DFT results

Q: What does PBEsol ΔSCF on r²SCAN+rVV10 geometries give for an F atom (bonded to Ta; F-Ta 1.90 Å; one of 4 alike) of intact adsorbed TaF5 on Si(100)-(2×1), with one OH and one H on each dimer, and every OH on the same side of the row (coverage 0.85 per nm²) (remark: its lab check passed, but had no case like this; the surface is metastable, as it has a lower form)?
A: The F 1s core-level binding energy (CLBE, from the surface's pre-adsorption vacuum level, aligned to one measured peak) is 689.78 eV.

Task: estimate the r²SCAN ΔSCF on r²SCAN+rVV10 geometries result for an F atom (no bond to the surface; accepting an H bond from O) of reacted NF3 (split into FNO (with O from the slab, with no bond to the surface) and 2 × F (on Hf)) on hydroxylated ($\bar{1}$11) surface of monoclinic HfO$_2$ (2.3 terminal OH/nm², 2.3 bridging OH/nm², 2.3 H$_2$O/nm²) (at a coverage of 0.76/nm²) (remark: its lab check passed, but had no case like this; other products may be lower; less sure, as electrons probably drifted into a level that the hole pulls down; a charge-transfer final state, so the main line may lie higher).
Answer: F 1s core-level binding energy (CLBE, from the surface's pre-adsorption vacuum level, aligned to one measured peak) 688.59 eV

Task: estimate the RPBE ΔSCF on r²SCAN+rVV10 geometries result for an F atom (bonded to S; F-S 1.69 Å; one of 2 alike) of intact adsorbed SF4 on Cu(111) (clean surface) (at a coverage of 1.14/nm²) (remark: its lab check passed, but had no case like this).
Answer: E$_B$(F 1s) (E$_F$ = 0, calibrated to one experimental line) 684.90 eV

Task: estimate the HSE06 ΔSCF on r²SCAN+rVV10 geometries result for an F atom (bonded to 3 In of the surface) of reacted ClF3 (split into ClF2 (on In and O) and F (on In)) on clean bixbyite In$_2$O$_3$(111) surface (at a coverage of 0.56/nm²) (remark: its lab check passed, but had no case like this; other products may be lower).
Answer: F 1s core-level binding energy (CLBE, from the surface's pre-adsorption vacuum level, aligned to one measured peak) 689.55 eV

Q: What does r²SCAN ΔSCF on HSE06 geometries give for an added F atom (bonded to 1 Si at 1.62 Å; 0.2 Å into the Si from the interface) at an N vacancy with added 2 F (charge 0; spin moment 1 μB; at the interface) in a stack of Si$_3$N$_4$ on (001)-oriented Si (remark: atoms' shifts narrowly missed their lab check; one small model of the interface; the mean of any spin-split line)?
A: The F 1s peak position in binding energy (zero at the Si VBM, one-point experimental calibration) is 685.24 eV.

Task: estimate the RPBE ΔSCF on r²SCAN+rVV10 geometries result for an F atom (bonded to W; F-W 1.87 Å) of intact adsorbed WF6 on bare Al(111) (coverage 0.91 per nm²) (remark: its lab check passed, but had no case like this; partly dissociated, with a bond stretched by over 18%; at best metastable, as a reacted form is lower).
Answer: E$_B$(F 1s) (E$_F$ = 0, calibrated to one experimental line) 684.10 eV

Task: estimate the HSE06 ΔSCF result for an added F atom (bonded to 1 Si at 1.61 Å; 0.4 Å into the amorphous SiO2 from the interface at the Si face (0001) of 4H-SiC) at a regular C-C bond with added 2 F (charge 0; 0.4 Å into the 4H-SiC from the interface at the Si face (0001) of 4H-SiC) in a stack of SiO$_2$ on 4H-SiC(0001) and (000-1) (model 4) (remark: atoms' shifts narrowly missed their lab check; one small model of the interface; a bond of the stack has broken; the named bond stays whole, and another breaks).
Answer: F 1s XPS peak position in binding energy (4H-SiC VBM at zero, calibrated to one measured peak) 684.06 eV

Q: What does r²SCAN ΔSCF on r²SCAN+rVV10 geometries give for an F atom (in HF, which has no bond to the surface; bonded to H; accepting 2 H bonds from O, donating an H bond to O) of reacted atomic F (turned into HF (with H from the slab, with no bond to the surface)) on low-cristobalite SiO$_2$ (101) facet terminated by single silanols at 4.9/nm² (at a coverage of 0.61/nm²) (remark: its lab check passed, but had no case like this; other products may be lower; less sure, as electrons probably drifted into a level that the hole pulls down)?
A: The F 1s core-level binding energy (CLBE, from the surface's pre-adsorption vacuum level, aligned to one measured peak) is 692.35 eV.

Q: What does PBEsol ΔSCF on r²SCAN+rVV10 geometries give for an F atom (bonded to Ge of the surface; accepting an H bond from O) of reacted XeF2 (split into Xe (with no bond to the surface) and 2 × F (on Ge)) on Ge(100)-(2×1), with one OH and one H on each dimer, and every OH on the same side of the row (coverage 0.78 per nm²) (remark: its lab check passed, but had no case like this; other products may be lower)?
A: The F 1s core-level binding energy (CLBE, from the surface's pre-adsorption vacuum level, aligned to one measured peak) is 688.95 eV.

Task: estimate the RPBE ΔSCF on r²SCAN+rVV10 geometries result for an F atom (bonded to C, and to Mo of the surface) of intact adsorbed CF2 on Mo(110), with half a layer of O in threefold hollows (2×1) (coverage 0.89 per nm²) (remark: its lab check passed, but had no case like this).
Answer: E$_B$(F 1s) (E$_F$ = 0, calibrated to one experimental line) 685.39 eV

Q: What does HSE06 ΔSCF on r²SCAN+rVV10 geometries give for an F atom (bonded to Si of the surface; one of 3 alike) of reacted octafluorocyclobutane (split into C4F5 (on N and Si) and 3 × F (on Si)) on adsorbate-free β-Si$_3$N$_4$(0001) (at a coverage of 0.67/nm²) (remark: its lab check passed, but had no case like this; the surface is metastable, as it has a lower form; other products may be lower)?
A: The F 1s core-level binding energy (CLBE, from the surface's pre-adsorption vacuum level, aligned to one measured peak) is 691.58 eV.

Task: estimate the PBEsol ΔSCF on r²SCAN+rVV10 geometries result for an F atom (bonded to Si, and to Ti of the surface) of intact adsorbed SiF2 on bare (001) surface of C54-TiSi$_2$ (at a coverage of 0.64/nm²) (remark: its lab check passed, but had no case like this; the thin slab distorts; the surface is metastable, as it has a lower form; a bond of the surface opens).
Answer: E$_B$(F 1s) (E$_F$ = 0, calibrated to one experimental line) 685.97 eV